Interstitial carbon (C_i) in wurtzite aluminum nitride was studied in r²SCAN (remark: the spin is unsure; a lower state may be missing), where its unpaired electron count at charge +4 equals 0.0, its unpaired electron count at charge +2 equals 0.0, its unpaired electron count at charge +1 equals 1, its unpaired electron count at charge 0 equals 2, its unpaired electron count at charge -1 equals 1 and its unpaired electron count at charge -2 equals 0.0.
the gas-phase reaction BH2(SiH3) → BH(SiH3) + H was studied in CCSD(T)//PBE0-D3(BJ) (remark: not checked against measurements), where its DH_298 (bond dissociation enthalpy) equals 421.4 kJ/mol.
Silicon incorporated on the gallium sublattice next to an oxygen self-interstitial (Si_Ga–O_i) in IGZO (P2/m, No. 10) (cations ordered, energetically most favourable configuration at each charge) was studied in r²SCAN (remark: not checked against measurements), where its lowest principal value of the defect elastic dipole, q = +1, Fermi energy at the valence-band maximum (expansion positive) equals -1.0 eV, its middle of the three eigenvalues of the elastic dipole P, charge state q = +1, Fermi level pinned at the VBM, P > 0 for expansion equals 3.4 eV and its P_max(q = +1, E_F = E_VBM), largest eigenvalue of the elastic dipole tensor (positive = expansion) equals 13.6 eV.
Within r²SCAN, W at the coincidence interface of Mo(110) with β-Si3N4(0001) (one solute atom per 1.05 nm², matched at 15:2 surface cells, rotated by 19.5°, Si3N4 strained by 3.6% and 1.5%) (remark: this method missed its lab check; an idealized interface, with no sites tried inside the Si3N4; may not be fully relaxed) is found to have a Rice-Wang change in work of separation per solute atom, solute on the Mo fracture surface (negative if embrittling) of 0.03 eV and a ΔW_sep (solute on the Mo fracture surface) of 0.00 J m-2.